DFT results

Ba7Ge3N2 [Cmmm] | r2SCAN | states at the Fermi level per eV per atom of its element (Ba 5d): 0.085 | states at the Fermi level per eV per atom of its element (Ge 4s): 0.023 | states at the Fermi level per eV per atom of its element (Ge 4p): 0.33 | states at the Fermi level per eV per atom of its element (N 2p): 0.035
ZnPt2Y6 [Immm, no. 71] | r2SCAN | states at the Fermi level per eV per atom of its element (Y 4d): 1.04 | states at the Fermi level per eV per atom of its element (Pt 5d): 0.13 | states at the Fermi level per eV per atom of its element (Zn 3d): 0.013